First-principles data

PBEsol gives HfNi$_{2}$Si$_{2}$ (I4/mmm) (r2SCAN-optimized geometry) a ballistic conductance per area (across the (001) plane) of 0.911 ×10¹⁵ S/m², a ballistic conductance per area (across the (100) plane) of 0.701 ×10¹⁵ S/m², a ballistic conductance per area (across the (110) plane) of 0.670 ×10¹⁵ S/m², a ballistic conductance per area (across the (101) plane) of 0.746 ×10¹⁵ S/m² and a ballistic conductance per area (across the (111) plane) of 0.681 ×10¹⁵ S/m².